DFT results

Crystal & Symmetry & System & Method & Result \\
\hline
Mg2Sc2Au2AgZn & P-4m2 & neutral magnesium-site vacancy (V(Mg)), cell size N_atoms = 32 & HSE06 & DOS within ~0.4 eV of EF 0.451 states/eV per atom \\
AlB2 & P6/mmm & - & OFR2 & DOS within ~0.4 eV of EF 0.128 states/eV per atom \\
NbRh & P4/mmm & - & sX-LDA & DOS within ~0.4 eV of EF 0.704 states/eV per atom \\
ScAs & P63/mmc & Hf substituting for Sc, 1 in 16 & PBEsol & DOS within ~0.4 eV of EF 0.254 states/eV per atom \\
YNb2Al4 & I4/mmm & tantalum-for-niobium substitution (Ta(Nb)), substituted fraction x = 1/8 & r2SCAN+SOC & DOS within ~0.4 eV of EF 0.537 states/eV per atom \\
Sr3NiAl3Ge2 & P-62m & - & LDA & DOS within ~0.4 eV of EF 0.477 states/eV per atom \\
HfNb4WC4 & P-1 & - & r2SCAN & DOS within ~0.4 eV of EF 0.398 states/eV per atom \\
Sc2VAlO6 & R3 & tin-for-vanadium substitution (Sn(V)), substituted fraction x = 1/4 & PBEsol & DOS within ~0.4 eV of EF 0.280 states/eV per atom; spin polarization near EF 99.99 %; net spin magnetization integrated over the cell 7 μ_B; maximum site-projected spin moment 1.677 μ_B \\
VAu & P4/nmm & neutral gold-on-vanadium antisite (Au(V)), cell size N_atoms = 32 & PBEsol & DOS within ~0.4 eV of EF 1.040 states/eV per atom \\
NiCu3 & C2/m & neutral oxygen at an interstitial site (O(i)), cell size N_atoms = 32 & optB88-vdW+U & DOS within ~0.4 eV of EF 0.306 states/eV per atom \\
Sc3Mn2IrSn3 & Amm2 & - & PBEsol & DOS within ~0.4 eV of EF 0.708 states/eV per atom; spin polarization near EF -31.74 %; maximum site-projected spin moment 2.887 μ_B \\
Mg2Cd4Y3Ag3 & Imm2 & - & PBEsol & DOS within ~0.4 eV of EF 0.427 states/eV per atom; polycrystalline shear modulus in the Voigt-Reuss-Hill approximation 26.66 GPa; E_VRH 70.95 GPa; maximum phonon frequency at Γ (simulation cell) 247.1 1/cm; mixing energy relative to Mg2YAg and Cd2YAg in the F-43m structure 7.318 meV per atom; Poisson's ratio νH in the Hill approximation 0.331 \\
Hf2SnSe4Te2 & P3m1 & bismuth-for-hafnium substitution (Bi(Hf)) (next to 6 Se), substituted fraction x = 1/8 & r2SCAN+D3(BJ) & DOS within ~0.4 eV of EF 0.260 states/eV per atom \\
Ba3Sr5Ca2Zn2 & Imm2 & - & LDA & DOS within ~0.4 eV of EF 1.083 states/eV per atom; mixing energy relative to Ba4CaZn and Sr4CaZn in the P4/mmm structure -4.711 meV per atom \\
Zr5Ga3O & P63/mcm & Hf substituting for Zr (17-fold site), 1 in 20 & r2SCAN & DOS within ~0.4 eV of EF 0.545 states/eV per atom \\
Y2HfN3 & I4/mmm & tantalum-for-yttrium substitution (Ta(Y)), substituted fraction x = 1/10 & optB88-vdW & DOS within ~0.4 eV of EF 0.207 states/eV per atom \\
Zr2RhPt3Si4 & P-4m2 & neutral rhodium-site vacancy (V(Rh)), cell size N_atoms = 40 & PBEsol & DOS within ~0.4 eV of EF 0.296 states/eV per atom \\
fluorite-type CoSi2 & Fm-3m & W substituting for Si, 1 in 16 & r2SCAN+SOC & DOS within ~0.4 eV of EF 0.335 states/eV per atom \\
1T-NbS2 & P-3m1 & - & r2SCAN+rVV10 & DOS within ~0.4 eV of EF 0.521 states/eV per atom \\
CaPd4Ge2 & P4_2/mnm & gold-for-palladium substitution (Au(Pd)), substituted fraction x = 1/16 & optB88-vdW & DOS within ~0.4 eV of EF 0.458 states/eV per atom \\
BaCa4Zn & P4/mmm & neutral H interstitial, 24-atom cell & r2SCAN & DOS within ~0.4 eV of EF 1.018 states/eV per atom \\
Sr2AgGeSi2 & Fmmm & - & PBEsol & DOS within ~0.4 eV of EF 0.248 states/eV per atom \\
HfRhNiSn & F-43m & neutral nickel-on-tin antisite (Ni(Sn)), cell size N_atoms = 32 & HSE06 & DOS within ~0.4 eV of EF 0.476 states/eV per atom \\
ferric oxide (Fe2O3) & R-3c & tungsten-for-iron substitution (W(Fe)), substituted fraction x = 1/16 & WC & DOS within ~0.4 eV of EF 0.699 states/eV per atom; spin polarization near EF -41.87 %; net spin magnetization integrated over the cell 34.4 μ_B; maximum site-projected spin moment 3.472 μ_B \\